DFT results

PBEsol0 predicts that Be8CoIrAl2 [P-4m2] (+0.5% uniaxial strain along [100]) (remark: doubtful: the k-points may have missed a band edge, or a crossing of bands) has a theoretical minimum vertical band gap of 1.633 eV.

rVV10 gives C₁₈H₁₂IN₃O₃ [P1̄] a theoretical band gap of 1.96 eV.

DFT (LDA) predicts that Zn3Mg3Se5Te [C2/m] has a density of states N(E) averaged over approximately EF ± 0.4 eV of 0.224 states/eV per atom.

DFT-PBEsol predicts that Sn₃Si₂GeN₈ [Cm] (pressure: 5 GPa) has a me* of 0.29 m₀.

r2SCAN+D3(BJ) gives C₁₀H₆Cl₂AuI₄N₂ [P1̄] (-1% (001) biaxial strain) a density of states N(E) averaged over approximately EF ± 0.4 eV of 0.112 states/eV per atom, an elastic strain energy of 0.197 meV/atom and an average in-plane normal stress (+ tensile, − compressive) of -0.159 GPa.

PET-OMat-S (machine-learned potential) gives InAl₃Se₂Te₄ [Imm2] an atomic volume of 26.2 Å3/atom.

r2SCAN+D3(BJ) predicts that V₂Se₃ [C2/m] ([010] axis strained uniaxially by +0.8%) has an elastic strain energy of 0.664 meV/atom and a uniaxial stress (tension positive) of 1.391 GPa.

MACE-MPA-0 (machine-learned potential) gives HfPdNiAl [F4̄3m] a formation energy of -0.69 eV atom⁻¹.

PBEsol+SOC gives La3Mn2N3P2 [I4/mmm] a magnetization M of 0.34 μ_B/atom.

rev-vdW-DF2 predicts that rubidium hexafluoroplatinate(IV) [P3̄m1] (remark: doubtful) has a me* of 3.53 m₀.

SevenNet-l3i5 (machine-learned potential) gives Sr₂CdH₆ [I4/mmm] (remark: doubtful: it relaxed to a cell whose proportions differ from the given one's by over 8%) a formation energy of -0.28 eV atom⁻¹.

GW (G0W0@r2SCAN) gives Na₂LaSbTe₃S [Pm] a theoretical minimum vertical band gap of 2.220 eV.

GW (G0W0@HSE06) predicts that trirutile-type lithium hexafluorotitanate (pressure: 9 GPa) has a theoretical band gap of 9.59 eV.

DFT-HSE06 gives Pt₂Ge₂TeSe [P2₁] ([010] axis strained uniaxially by -2%) a first-shell Te bond distance (max.) of 2.637 Å and an average lateral strain of 0.419 %.

HSE12s predicts that Fe₃Pt₂Ni [C2/m] has a magnetization M of 1.93 μ_B/atom.

DFT (LDA) gives CdClI [P2₁/m] (uniaxial ε_[001] = +3.6%, ε⊥ = 0) a me* of 0.30 m₀.

DFT (LDA) predicts that PtTa₂S₂Se₄ [P3m1] has a theoretical band gap of 0.00 eV.

DFT-r2SCAN gives CoIn₆ [P4/mmm] a unit-cell parameter a of 4.464 Å, a lattice parameter c of 8.115 Å, a crystal density of 7.678 g/cm3, an average nearest-neighbor distance ⟨dNN⟩ of 2.820 Å, a shortest In–neighbor distance in the first coordination shell of 2.686 Å and a first-shell In bond distance (max.) of 3.399 Å.

DFT-PBEsol predicts that AlB5N6 [P3m1] has a unit-cell parameter a of 2.639 Å, a lattice parameter c of 13.15 Å, a crystal density of 3.456 g/cm3, an average nearest-neighbor distance ⟨dNN⟩ of 1.575 Å, a shortest B–neighbor distance in the first coordination shell of 1.527 Å and a first-shell B bond distance (max.) of 1.614 Å.

AM05 predicts that Mg₄VO₅ [I4/m] (parallel spins) has a magnetization M of 0.30 μ_B/atom.

vdW-DF-cx predicts that MgRhSi₂ [P2₁/m] has a density of states N(E) averaged over approximately EF ± 0.2 eV of 0.330 states/eV per atom.

DFT-PBEsol gives In₂HfC [P6₃/mmc] a lowest Γ-point phonon frequency excluding acoustic modes (imaginary reported as negative) of 34.37 cm-1.

PET-OMat-S (machine-learned potential) predicts that Gd₂InO₂ [I4/mmm] (remark: without LO-TO splitting) has a highest phonon wavenumber at q = 0 (without LO–TO splitting) of 485 cm-1.

r2SCAN+rVV10 gives C₁₀H₁₀FeN₄O₁₀ [P1̄] (pressure: 1.5 GPa) a largest single-site spin moment (m_max) of 3.558 μ_B.